formula & symmetry & functional & ΔE$_{mix}$ vs. P213 CoSi and P213 CoGe [meV/atom] \\
\hline
monoclinic ordered CoSi$_{0.5}$Ge$_{0.5}$ & P2$_1$ & vdW-DF-cx & 25.38 \\